Simulation summary

Crystal & System & Method & Remark & Effective correlation energy U (charge 0) [eV] & Effective correlation energy U (charge -1) [eV] & Effective correlation energy U (charge -2) [eV] \\
\hline
near-interface N_Si in SiO2/4H-SiC (polar faces) & 0.6 Å deep in 4H-SiC from interface 2, SiO2 on the (000-1) C face, 4-fold C-coordinated site & TASK & one site in one model; includes a wider rearrangement of the stack; the same calculation in HSE06 missed its lab check & 0.47 & 1.96 & -0.36 \\